TiSi₂ [Fddd, No. 70], phosphorus at an interstitial site (Pᵢ), alternative low-energy site, P kicks out a host Si atom and occupies its site, coordinated by 5 Ti and 8 Si, 0.04 Å from the nearest ideal Si position, with host Si displaced off-lattice by r2SCAN => Bader charge on P -1.16 e, P Bader volume 17.6 Å³
W [Pm-3n, No. 223], Pᵢ migration, rate-limiting transition state for 3D diffusion, P adjacent to 5 W by r2SCAN => Bader charge on P -0.98 e, P Bader volume 13.2 Å³
zinc-blende InP [F-43m], Bi on In's site, charge 0 by r2SCAN => P Bader charge (mean of 4 atoms, 2.7 Å from defect centre) -0.84 e, In Bader charge (mean of 12 atoms, 4.2 Å from defect centre) 0.82 e, P Bader charge (mean of 4 atoms, 4.9 Å from defect centre) -0.82 e
AuAl₂ [Fm-3m, No. 225], Pᵢ migration, P substituting for Au and displacing it when at rest, top saddle along the 3D diffusion path, P bonded to 3 Al and 3 Au, host Al shifted off ideal lattice positions by r2SCAN => Bader charge on P -1.19 e, P Bader volume 22.3 Å³